Calculated properties

When the TiC/HfO$_{2}$ (1.8 nm)/SiO$_{2}$ (0.74 nm) stack with 1 Al in the cap plane, 2 N in the O plane and 4 Hf in the contact plane is calculated with PBEsol interface lineup with HSE06 oxide band edges, the effective WF is 4.26 eV.